MgF2(110), ligand transfer F* + BCl3 → Cl* + BFCl2, which hands Cl to a top Mg atom (originally bonded to 5 F), 1.58 nm² cell by rev-vdW-DF2//r²SCAN+rVV10 (remark: not checked against measurements) → energy of the most strongly bound state found (relative to the separated reactants) -0.88 eV
surface-fluorinated α-Al2O3(0001), 10.2 F nm⁻², ligand transfer F* + BCl3 → Cl* + BFCl2, which hands Cl to a top Al atom (originally bonded to 2 O and 2 F), 1.37 nm² cell by r²SCAN+rVV10 (remark: not checked against measurements; the starting site has a lower form) → energy of the most strongly bound state found (relative to the separated reactants) -0.93 eV, reaction energy (from the most strongly bound state found to the separated products) 0.52 eV
HfO2(-111) (monoclinic, fluorinated surface, 18.3 F/nm²), ligand transfer F* + Ga(CH3)3 → CH3* + GaF(CH3)2, which hands CH3 to a top Hf atom (originally bonded to 5 F and 3 O), 1.31 nm² cell by rev-vdW-DF2//r²SCAN+rVV10 (remark: not checked against measurements; the starting site has a lower form; the surface is metastable, as it has a lower form) → energy of the most strongly bound state found (relative to the separated reactants) -0.99 eV, reaction energy (from the most strongly bound state found to the separated products) 1.96 eV
F-terminated wurtzite ZnO(10-10) with 11.9 F/nm², ligand transfer F* + Al(NMe2)3 → NMe2* + AlF(NMe2)2, which hands NMe2 to a top Zn atom (originally bonded to 4 F and 1 O), 1.34 nm² cell by RPBE//r²SCAN+rVV10 (remark: not checked against measurements; its electronic state is in doubt; the surface is metastable, as it has a lower form) → energy of the most strongly bound state found (relative to the separated reactants) -0.99 eV, reaction energy (from the most strongly bound state found to the separated products) 0.12 eV